Simulation summary

Q: What does r2SCAN+rVV10 give for a surface Al atom (bonded to 3 N, and to O of the adsorbate; 0.1 Å above the adsorbate-free surface's top heavy atom) beside reacted EtOH (split into C2H5O (on Al) and H (on N)) on pristine AlN (101̄0) facet (surface concentration Γ = 1.08 nm⁻²) (remark: other products may be lower)?
A: The shortest Al–N bond length is 1.88 Å, the longest Al–N bond is 1.92 Å and the aluminum–oxygen bond distance to the adsorbate is 1.72 Å.